According to DFT (r2SCAN), an H atom (of a hydroxyl; nearest O at 0.986 and 1.79 Å; its O has Zn at 1.94 Å (which has 4 O), In at 2.14 Å (6 O), Zn at 2.14 Å (5 O)) at interstitial H (charge +1; as a hydroxyl; nearest metals In at 2.4 Å, Zn at 2.5 Å, Zn at 2.6 Å, In at 2.6 Å and Ga at 2.7 Å) in amorphous InGaZnO$_4$ (remark: such values missed their lab check, which had only other elements; a learned potential made the glass) has a ²H quadrupolar coupling constant (C_Q) of 0.227 MHz and a quadrupolar asymmetry parameter η$_Q$ of 0.09.